Formula & Space group & Case & Theory & Remark & Result \\
\hline
PbSnPd$_4$Sc$_4$ & P4/m & - & r2SCAN & - & enthalpy of formation -0.88 eV per atom \\
In$_2$Ag$_3$AuNi$_6$ & P3m1 & - & PET-OMat-S (machine-learned potential) & - & bulk modulus 109 GPa \\
Tl2ZnSiTe4 & I-42m & neutral Zn vacancy, 32-atom cell, from the pure elements & r2SCAN & - & E$_f$ 2.53 eV \\
scheelite HfGeO$_4$ & - & Br at the O position ($\mathrm{Br_{O}}$), 1 out of 16 & r2SCAN+D3(BJ)-ATM & - & net spin magnetization integrated over the cell 1 Bohr magnetons; largest local magnetic moment (spin contribution) 0.193 Bohr magnetons \\
Cu2ZnSiSSe3 & Cm & (010) surface, 7.7 Å film & HSE06 & - & electron affinity (EA) 3.78 eV \\
SnNi$_2$Sb(001) surface & Pmmn & film thickness 13.5 Å & MS1 & doubtful: it includes the strain energy of another functional's geometry & surface energy 1.27 J/m² \\
OsPbBaO$_6$ & P312 & neutral Xe in an interstitial position ($\mathrm{Xe_{i}}$), cell size N$_{atoms}$ = 27 & HSE06 & - & largest atomic shift in the host crystal 0.894 Å \\
AuCsClF$_2$(100) surface & C2/m & film thickness 9.4 Å & PBEsol & - & surface energy 0.18 J/m² \\
Ga$_3$In$_5$Te$_4$Se$_4$ & Cm & neutral vacant In site ($\mathrm{Va_{In}}$) (site 5 of 5), cell size N$_{atoms}$ = 48 & HISS & - & computed maximum gap around the Fermi energy 0.725 eV; largest local magnetic moment (spin contribution) 0.270 Bohr magnetons \\
Bi$_2$AuCuTe$_6$ & Cm & - & LDA & doubtful: it includes the strain energy of another functional's geometry & enthalpy of formation -0.01 eV per atom \\
SnGe$_2$(110) surface & Imma & H-passivated thin film, t = 9.9 Å & PBEsol & - & electron affinity (EA) 3.65 eV \\
W3Mo & P4/mmm & - & PBEsol & - & near-Fermi-level density of states (DOS, window half-width ≈ 0.4 eV) 0.517 states/eV per atom \\
NbTiCN & P$\bar{6}$m2 & - & HISS & - & bulk modulus 264 GPa \\
Ga3SiCP2N & Pm & - & r2SCAN & - & v$_L$ (polycrystal) 7.462 km/s; transverse elastic wave velocity in the polycrystal 4.433 km/s; θ$_D$ from the mean sound velocity 592.4 K \\
CrMn$_2$GeN(100) surface & I4/mcm & film thickness 7.8 Å & r2SCAN & doubtful & WF 3.48 eV \\
Sc7CoCl12 & R-3 & Ti substituting for Sc (next to 5 Cl and 1 Co), 1 in 14 & r2SCAN & - & substitution energy 1.12 eV \\
Ni$_5$Co(101) surface & P4/mmm & film thickness 11.9 Å & HSE06 & doubtful: the cells may be in different spin or electronic states, so their differences needn't come from the stated change & net spin moment 1.06 μB per atom \\
Zn$_6$Pt$_4$La & P$\bar{6}$m2 & - & GAM & - & near-Fermi-level density of states (DOS, window half-width ≈ 0.4 eV) 0.394 states/eV per atom \\
L12 Pt3Sn & Pm-3m & W substituting for Sn, 1 in 8 & HSE06 & doubtful & substitution energy 1.50 eV \\
GaInScN$_3$ & Cc & neutral vacant Sc site ($\mathrm{Va_{Sc}}$), cell size N$_{atoms}$ = 36 & HISS & doubtful & computed maximum gap around the Fermi energy 1.659 eV \\
Cu3SbS4 & Pmn21 & Ge substituting for Sb, 1 in 4 & r2SCAN & - & near-Fermi-level density of states (DOS, window half-width ≈ 0.4 eV) 0.291 states/eV per atom \\
CuCo$_6$Ti$_5$ & C2/m & neutral vacant Co site ($\mathrm{Va_{Co}}$) (14-fold site), cell size N$_{atoms}$ = 24 & PBEsol & - & near-Fermi-level density of states (DOS, window half-width ≈ 0.4 eV) 0.854 states/eV per atom \\
ScO$_2$ & C2/m & P at the O position ($\mathrm{P_{O}}$) (next to 4 Sc), 1 out of 16 & B3LYP & - & computed maximum gap around the Fermi energy 2.247 eV; computed HOMO-LUMO energy gap ΔE$_{HL}$ 2.247 eV; net spin magnetization integrated over the cell 1 Bohr magnetons; largest local magnetic moment (spin contribution) 0.169 Bohr magnetons \\
ordered Hf$_{0.75}$Ti$_{0.25}$Se$_2$ & P1 & - & HSE06 & - & Ti–neighbour distance averaged over the 7 closest atoms 2.655 Å \\